DFT results

Formula & Space group & System & Method & Remark & Result \\
\hline
cubic copper & Fm-3m & substitutional Sc (Sc_Cu) & DFT (r2SCAN) & - & Bader charge on Sc 1.52 e; μ(Sc) 0 μB; minimum Sc-Cu distance 2.61 angstrom \\
monoclinic HfO2 & P21/c & Sc on Hf's site next to a vacancy of O, charge -1, on the O site with 4 Hf at 2.14 to 2.25 Å, atom: Sc with 6 O at 2.06 to 2.31 Å, part of the defect & DFT (r2SCAN) & the vacancy's electrons may be shared out unevenly & Sc Bader charge q (ground state) 2.03 e \\